Calculated properties

formula, space group, theory, remark, energy relative to the composition-weighted average of Nb3W3C5 and Ta3W3C5 in their Cm forms [meV per atom]
W3Nb2TaC5, Cm, DFT (PBE), doubtful: it includes the strain energy of another functional's geometry, -7.453